## BaSrAg₂Te₂F₂ (P4mm), Sr-site Li
DD-RSH-CAM results
transition level above valence band (0/-1): 0.07 eV
transition level below conduction band (0/-1): 2.80 eV

## La3Ni2As2N3 (I4/mmm), (101) surface, ending in La over N and La
r2SCAN meta-GGA results
work function: 2.27 eV

## PtTeSe₄ (C2/m), Te-site Sb
r2SCAN+rVV10 with HSE06 band edges results
remark: further charges may be stable
transition level above valence band (+1/0): 0.10 eV
transition level below conduction band (+1/0): 0.33 eV

## TmP₅ (thulium pentaphosphide) (P2₁/m), (101̄) facet, terminated by P over TmP₂
r2SCAN meta-GGA results
surface energy: 0.79 J/m²

## LaPt₃Ga₄ (P4/mmm), (102) facet, terminated by Ga over PtGa
r2SCAN meta-GGA results
tensile surface stress averaged over directions: 1.1 N/m

## monazite-type bismuth phosphate, O-site N, 4e site (0.35, 0.6, 0.04)
HSE06 hybrid DFT results
remark: further charges may be stable
transition level above valence band (+3/+2): 0.81 eV
transition level below conduction band (+3/+2): 4.52 eV
transition level above valence band (+2/+1): 1.29 eV
transition level below conduction band (+2/+1): 4.04 eV
transition level above valence band (+1/-1): 1.69 eV
transition level below conduction band (+1/-1): 3.64 eV

## Mg₂ZnO₃ (P3̄m1), O vacancy, crystallographic site 2d, x/a = 1/3, y/b = 2/3, z/c = 0.83
r2SCAN with HSE06 band edges results
remark: further charges may be stable
zero phonon line (hole capture at charge +1): 2.66 eV
relaxation energy (hole capture at charge +1): 1.04 eV
mean phonon energy (hole capture at charge +1): 55 meV
lower bound on the Huang Rhys factor (hole capture at charge +1): 19.0
classical barrier to nonradiative capture (hole capture at charge +1): 0.63 eV
emission peak if radiative (hole capture at charge +1): 1.62 eV

## Ba₃(VO)₂(PO₄)₄ (P1̄), O-site C, 2i Wyckoff site with reduced coordinates (0.05, 0.48, 0.13)
r2SCAN with HSE06 band edges results
remark: further charges may be stable
transition level above valence band (+3/+2): 0.95 eV
transition level below conduction band (+3/+2): 2.27 eV
transition level above valence band (+2/+1): 1.94 eV
transition level below conduction band (+2/+1): 1.28 eV

## RbNaLi₆Si₂O₈ (C2/m), (100) facet, terminated by Rb over 2 O
r2SCAN meta-GGA results
outer atoms move out from slab middle (Rb): -0.16 Å

## ThCr2Si2-type BaRu2As2 (I4/mmm), neutral Ba vacancy, Ba-rich
r2SCAN meta-GGA results
unrelaxed formation energy: 3.44 eV
change of net moment: 0.0 μB

## fluorite-type barium chloride, (331) facet, terminated by Cl over Ba
r2SCAN+rVV10 results
filled surface states above valence top: 0.16 eV
tensile surface stress averaged over directions: 0.4 N/m

## wurtzite gallium nitride, Ga–Fe defect pair (Gaᵢ–Fe_Ga)
HSE06 hybrid DFT results
remark: Fe_Ga–Ga_i(+3) has rearranged away from the named sites; shallow levels aren't counted
highest stable charge: 3 e

## rock-salt scandium nitride (Fm3̄m), (110) facet, terminated by a half-occupied layer of ScN over ScN
r2SCAN meta-GGA results
surface energy: 2.13 J/m²

## BaSi4O9 (P321), F on O's site, site 6g at 0.26 0.74 0.68, in the growth that favours it most
r2SCAN with HSE06 band edges results
formation energy with Fermi level in mid gap: 0.48 eV

## A-lanthanum oxide, La-site Mg, optimal growth conditions for forming the defect
r2SCAN with HSE06 band edges results
remark: further charges may be stable
formation energy with Fermi level in mid gap: 0.64 eV

## kroehnkite Na₂Cu(SO₄)₂·2H₂O, (100) facet, terminated by a half-occupied layer of CuO₂ over H
r2SCAN meta-GGA results
surface energy: 0.50 J/m²